| Compound | Symmetry | System | Functional | Remark | Result |
|---|---|---|---|---|---|
| rhombohedral Cu2IrSc4Zn (10-10) surface | R-3m | film 6.6 angstroms in thickness | DFT-HSE06 | - | computed band gap 0.00 eV |
| Rb2CaCdF6 | Fm-3m | neutral Ca interstitial, 40-atom cell | DFT-r2SCAN | - | total spin magnetic moment of the cell 0.000 μ_B; largest atomic spin magnetic moment 0.000 μ_B |
| B11 TiAu | P4/nmm | Re substituting for Ti, 1 in 16 | DFT-PBEsol | - | substitution energy 1.56 eV |
| orthorhombic CuNb2Si2 (100) surface | Immm | film 12.8 angstroms in thickness | r²SCAN+SOC | doubtful: it includes the strain energy of another functional's geometry | surface energy γ 2.48 J/m² |
| triclinic MgO7SSn2Zn3 | P1 | well-separated dopants | PET-MAD-S 1.6 (machine-learned potential) | doubtful: the cells may differ in a second way, such as a distortion that only some of them made, so their differences needn't come from the stated change | binding energy E_b of the defect pair (negative for attraction) -0.427 eV |
| trigonal Ca2MgO3 | P-3m1 | gallium-on-magnesium substitution (Ga_{Mg}), 1/4 substitution | DFT-PBEsol | doubtful | total spin magnetic moment of the cell 0.125 μ_B; largest atomic spin magnetic moment 0.037 μ_B |
| monoclinic PbSSnTe | P21/m | - | DFT-PBEsol | - | hole eff. mass (directional harmonic avg.) 0.114 m₀ |
| triclinic Ag2CdSSiTe3 | P1 | - | DFT-PBEsol | - | volume 28.0 Å3/atom |
| Nb2V3Rh | P63/mmc | - | r²SCAN+SOC | - | mean density of states in a window of roughly ±0.4 eV centred on E_F 0.988 states/eV per atom |
| triclinic HInS | P-1 | antimony-on-sulfur substitution (Sb_{S}), 1/8 substitution | TM | doubtful: it includes the strain energy of another functional's geometry | substitution energy 2.58 eV |
| Ba2MgS2I2 | I4/mmm | - | DFT-PBEsol | - | ΔE_f -1.94 eV atom⁻¹ |
| tetragonal CaGe3 (101) surface | I4/mmm | film 12.6 angstroms in thickness | DFT-HSE06 | - | mean density of states in a window of roughly ±0.2 eV centred on E_F 0.337 states/eV per atom |
| tetragonal AuGa2IrLa (100) surface | P4/nmm | film 8.6 angstroms in thickness | DFT-PBEsol | - | electron work function 3.70 eV |
| GaInTe2 | - | zinc-on-indium substitution (Zn_{In}) in a sheet, 1/9 substitution | DFT-r2SCAN | - | substitution energy 0.84 eV |
| MgZn3Si2O8 | C2 | neutral O vacancy (site 1 of 4), 28-atom cell | DFT-r2SCAN | - | maximum atomic displacement in the host lattice 0.383 angstrom |
| orthorhombic KCN (potassium cyanide) | Pmmn | (001) surface, film 5.3 angstroms in thickness | DFT-r2SCAN | - | CBM depth below vacuum 0.66 eV |
| tetragonal B2BaRh2 (101) surface | I4/mmm | film 3.7 angstroms in thickness | rMS-RPBEl | doubtful: it includes the strain energy of another functional's geometry | surface energy γ 1.36 J/m² |
| La3Y2Au3 | - | (001) film, about 11 Å thick (on the ordered crystal's own axes), with Sc for the outermost Y | DFT-HSE06 | - | mean density of states in a window of roughly ±0.2 eV centred on E_F 1.097 states/eV per atom |
| orthorhombic Al4Pt2TaTi | Pmm2 | - | DFT-HSE06 | - | mean density of states in a window of roughly ±0.4 eV centred on E_F 0.463 states/eV per atom |
| orthorhombic B6Nb2TiV2 | Cmmm | - | DFT-r2SCAN | - | mean density of states in a window of roughly ±0.4 eV centred on E_F 0.248 states/eV per atom |
| CsCl-type AlOs (110) surface | - | film 6.4 angstroms in thickness | DFT-PBEsol | - | mean density of states in a window of roughly ±0.2 eV centred on E_F 0.995 states/eV per atom |
| tetragonal HgSnTe4Tl2 (100) surface | I-42m | film 16.8 angstroms in thickness | DFT-PBEsol | - | surface energy γ 0.20 J/m² |
| trigonal Co3Fe2Ge | P-3m1 | neutral cobalt-on-iron antisite (Co_{Fe}), 36-atom supercell, referenced to the pure elements | GAM | doubtful: it includes the strain energy of another functional's geometry | E_f 0.51 eV |
| trigonal IrPtRhY3Zn3 | P3 | neutral yttrium vacancy defect (Vac_{Y}), 27-atom supercell, referenced to the pure elements | MS1 | doubtful: it includes the strain energy of another functional's geometry | E_f 4.09 eV |